Within r2SCAN+rVV10, the etch step CF3I(g) → CF3 (on 1 O) + I (on 1 Al), with the surface's O-Al and O-Al formed (CF3I breaking its C-I bond) on bare α-Al2O3(0001) (1.37 nm² cell) (remark: the saddle may be that of another motion) is found to have a computed thin-slab band gap including surface states at the transition state of 0.47 eV.

The reaction Zn(C2H5)2(g) → ZnC2H5* + C2H5* (dissociative adsorption; ZnC2H5 goes to the N atom and C2H5 to the Al atom) at two bonded surface atoms (bare Al and bare N) on pristine AlN(10-10) (periodic cell with a 1.23 nm² cross section) was studied in HSE06-D3(BJ)//r2SCAN+rVV10 (remark: its k-points omit Γ, so the gap may be too wide), where its computed energy gap of the unreacted thin slab including surface states equals 4.16 eV, its top of the slab's occupied states referenced to vacuum before the step equals -6.32 eV, its lowest unoccupied energy level of the starting slab with respect to vacuum equals -2.16 eV and its computed band gap of the thin slab with adsorbed products (surface states included) equals 3.97 eV.

Within HSE06-D3(BJ)//r2SCAN+rVV10, the etch step (*N)Si(OH)3 + H2O(g) → *NH + Si(OH)4(g) (H2O breaking the last Si-N back bond; once the site has reacted with 2 H2O; the site also has a dative bond to *NH2) on β-Si3N4(10-10) with 4.5 NH2 and 4.5 NH per nm² (1.32 nm² cell) is found to have a computed E_gap (thin slab, incl. surface states, before reaction) of 4.69 eV, a highest occupied orbital energy of the initial slab on the absolute vacuum scale of -5.67 eV, a pre-reaction lowest unoccupied energy level of the slab with respect to vacuum of -0.98 eV, a computed E_LUMO − E_HOMO of the reacted thin slab (surface states counted, any gas product removed) of 4.59 eV, a slab HOMO energy vs. vacuum after reaction, with any gas-phase product removed of -5.49 eV and an E_LUMO − E_vac of the slab (after the step, any gaseous product desorbed) of -0.89 eV.

Within r2SCAN+rVV10, the etch step (*Ge)(*Si)(*SiH)GeF + HF(g) → (*Ge)(*Si)GeF2 + *SiH2 (HF breaking the Ge-Si dimer bond) on (100) surface of Si0.5Ge0.5 in the 2×1 reconstruction with one H at each end of every dimer (at the Ge initially bonded to F (1.77 Å), Si (2.40 Å), Si (2.46 Å) and Ge (2.44 Å), breaking its 2.46 Å bond, 1.22 nm² cell) (remark: its k-points omit Γ, so the gap may be too wide; one random arrangement of the alloy) is found to have a computed E_gap (thin slab, incl. surface states, before reaction) of 1.65 eV, a computed thin-slab band gap including surface states at the transition state of 1.56 eV and a computed thin-slab band gap including surface states with the products adsorbed of 1.73 eV.

Within HSE06-D3(BJ)//r2SCAN+rVV10, the etch step (*Si)(*SiH)2Si(CH3) + H2O(g) → (*Si)(*SiH)Si(CH3)(OH) + *SiH2 (H2O breaking the Si-Si chain bond) on Si(110), with one H on each top Si atom (1.25 nm² cell) (remark: its k-points omit Γ, so the gap may be too wide) is found to have a computed E_gap (thin slab, incl. surface states, before reaction) of 2.51 eV, a highest occupied orbital energy of the initial slab on the absolute vacuum scale of -5.43 eV, a pre-reaction lowest unoccupied energy level of the slab with respect to vacuum of -2.92 eV, a computed thin-slab band gap including surface states at the transition state of 2.45 eV and a computed thin-slab band gap including surface states with the products adsorbed of 2.47 eV.

A neutral Y atom on Al's site in H-covered AlN(0001) (H on three top atoms in four, 1.00 nm² cell) was studied in HSE06-D3(BJ)//r2SCAN+rVV10 (remark: includes a rearrangement of the surface; its k-points omit Γ, so the gap may be too wide), where its computed gap of the thin slab with its surface states (with Y in the third atomic layer) equals 4.61 eV, its highest occupied level of the slab (with Y in the third atomic layer, relative to vacuum) equals -8.41 eV, its lowest unoccupied level of the slab (with Y in the third atomic layer, relative to vacuum) equals -3.80 eV, its computed gap of the thin slab with its surface states (with Y in the fifth atomic layer) equals 4.61 eV, its highest occupied level of the slab (with Y in the fifth atomic layer, relative to vacuum) equals -8.58 eV and its lowest unoccupied level of the slab (with Y in the fifth atomic layer, relative to vacuum) equals -3.98 eV.

The reaction O-Sn(OMe)3* + H2O → O-Sn(OH)(OMe)2* + MeOH (co-reactant's ligand exchange; following O-H* + Sn(OMe)4 → O-Sn(OMe)3* + MeOH; the grafted Sn is bonded to one O and one OH of the surface) on (101) face of α-cristobalite (SiO2) bearing 4.9 single silanols (≡Si–OH) per square nanometre (periodic cell with a 1.63 nm² cross section) was studied in HSE06-D3(BJ)//r2SCAN+rVV10, where its computed energy gap of the unreacted thin slab including surface states equals 5.06 eV, its top of the slab's occupied states referenced to vacuum before the step equals -7.56 eV, its lowest unoccupied energy level of the starting slab with respect to vacuum equals -2.49 eV, its computed band gap of the thin slab at the transition state (surface states included) equals 5.98 eV, its computed thin-slab band gap with surface states for the product surface after any gaseous product has desorbed equals 5.64 eV and its slab HOMO energy vs. vacuum after reaction (any gas-phase product removed) equals -8.11 eV.

The etch step (*Ge)GeF3 + H2O(g) → *GeH + GeF3(OH)(g) (H2O breaking the last Ge-Ge back bond; once the site has reacted with 2 F2) on Ge(110) surface with each topmost Ge atom bonded to one F atom (periodic slab with a lateral area of 1.36 nm²) was studied in HSE06-D3(BJ)//r2SCAN+rVV10 (remark: its k-points omit Γ, so the gap may be too wide; may include the relief of strain in an etched pit; other bonds change too), where its computed E_LUMO − E_HOMO of the reacted thin slab (surface states counted, any gas product removed) equals 2.41 eV, its slab HOMO energy vs. vacuum after reaction, with any gas-phase product removed equals -7.85 eV and its E_LUMO − E_vac of the slab (after the step, any gaseous product desorbed) equals -5.44 eV.

The reaction O-AlCl2* + H2O → O-AlCl(OH)* + HCl (co-reactant's ligand exchange; following O-H* + AlCl3 → O-AlCl2* + HCl; the grafted Al is bonded to one O and one OH of the surface) on amorphous HfO2 surface with 6.7 OH groups per square nanometer (periodic cell with a 1.19 nm² cross section) was studied in r2SCAN+rVV10 (remark: one patch of a glass that a learned potential made), where its computed energy gap of the unreacted thin slab including surface states equals 4.27 eV and its computed thin-slab band gap with surface states for the product surface after any gaseous product has desorbed equals 4.26 eV.

Within r2SCAN+rVV10, the reaction GaCl3(g) + H* → GaCl2* + HCl(g) (exchange with a surface group; the molecule's Cl atom bonds to the surface group's H atom, and the rest of the molecule stays on the surface) at a surface P atom on H-covered GaP(001)-2×2 (one H on each dimer, 1.18 nm² cell) (remark: its k-points omit Γ, so the gap may be too wide) is found to have a computed energy gap of the unreacted thin slab including surface states of 1.89 eV and a computed thin-slab band gap with surface states for the product surface after any gaseous product has desorbed of 1.85 eV.

The etch step CHF3(g) → CHF2 (on 1 As) + F (on 1 Ga) (CHF3 breaking its C-F bond) on bare In0.5Ga0.5As(110) slab (periodic slab with a lateral area of 1.46 nm²) was studied in HSE06-D3(BJ)//r2SCAN+rVV10 (remark: its k-points omit Γ, so the gap may be too wide; the alloy is an ordered stand-in), where its computed E_gap (thin slab, incl. surface states, before reaction) equals 1.97 eV, its highest occupied orbital energy of the initial slab on the absolute vacuum scale equals -5.54 eV, its pre-reaction lowest unoccupied energy level of the slab with respect to vacuum equals -3.56 eV, its computed thin-slab band gap including surface states at the transition state equals 1.99 eV and its computed thin-slab band gap including surface states with the products adsorbed equals 2.00 eV.

Within r2SCAN+rVV10, the reaction InCH3(g) → InCH3* (adsorption of a growth species) on clean AlAs(001)-c(4×4)β (1.28 nm² cell) (remark: a bond of the slab itself opens; its k-points omit Γ, so the gap may be too wide) is found to have a computed HOMO–LUMO gap of the slab, surface states included, before adsorption of 1.17 eV and a computed gap of the adsorbate-covered slab, surface states included of 0.87 eV.

Within HSE06-D3(BJ)//r2SCAN+rVV10, the etch step CCl4(g) → CCl3 (on 2 Ga) + Cl (on 1 Ga), where the CCl3 is held only through its Cl, with no bond from its C to the surface (CCl4 breaking its C-Cl bond) on bare GaN(10-10) slab (periodic slab with a lateral area of 0.99 nm²) is found to have a computed E_gap (thin slab, incl. surface states, before reaction) of 2.82 eV, a highest occupied orbital energy of the initial slab on the absolute vacuum scale of -6.30 eV and a pre-reaction lowest unoccupied energy level of the slab with respect to vacuum of -3.49 eV.

Within HSE06-D3(BJ)//r2SCAN+rVV10, the etch step (*NH)2(*O)Si(OH) + H2O(g) → (*NH)(*O)Si(OH)2 + *NH2 (H2O breaking the Si-N back bond, with a neighbouring group of the surface as the proton's relay) on a-Si2N2O with coverages of 1.7 nm⁻² for NH2, 3.4 nm⁻² for OH and 3.4 nm⁻² for NH (attack on the 1.73 Å bond of the Si with pre-reaction bonds to O (1.62, 1.66 Å) and N (1.70, 1.73 Å), in a cell of 1.18 nm²) (remark: one patch of a glass that a learned potential made; one site of one small amorphous model; the surface is metastable, as it has a lower form) is found to have a computed E_gap (thin slab, incl. surface states, before reaction) of 5.19 eV, a highest occupied orbital energy of the initial slab on the absolute vacuum scale of -6.25 eV and a pre-reaction lowest unoccupied energy level of the slab with respect to vacuum of -1.06 eV.

Within HSE06-D3(BJ)//r2SCAN+rVV10, the etch step CF3I(g) → I and CF3, at the surface (CF3I breaking its C-I bond) on monolayer MoS2 with one in 16 top-layer S atoms missing (periodic slab with a lateral area of 1.40 nm²) (remark: its k-points omit Γ, so the gap may be too wide) is found to have a computed E_gap (thin slab, incl. surface states, before reaction) of 1.68 eV, a highest occupied orbital energy of the initial slab on the absolute vacuum scale of -6.29 eV, a pre-reaction lowest unoccupied energy level of the slab with respect to vacuum of -4.61 eV and a computed thin-slab band gap including surface states with the products adsorbed of 1.47 eV.

A neutral Sb atom on N's site in H-covered AlN(0001)-2×2 with N adatoms (periodic cell with a 1.00 nm² cross section) was studied in HSE06-D3(BJ)//r2SCAN+rVV10 (remark: includes a rearrangement of the surface; its k-points omit Γ, so the gap may be too wide), where its computed gap of the thin slab with its surface states (with Sb in the fourth atomic layer) equals 3.25 eV, its highest occupied level of the slab (with Sb in the fourth atomic layer, relative to vacuum) equals -5.09 eV, its lowest unoccupied level of the slab (with Sb in the fourth atomic layer, relative to vacuum) equals -1.84 eV, its computed band gap of the slab with surface states, Sb at the sixth atomic layer equals 3.56 eV, its highest occupied level of the slab (with Sb in the sixth atomic layer, relative to vacuum) equals -5.35 eV and its lowest unoccupied level of the slab (with Sb in the sixth atomic layer, relative to vacuum) equals -1.79 eV.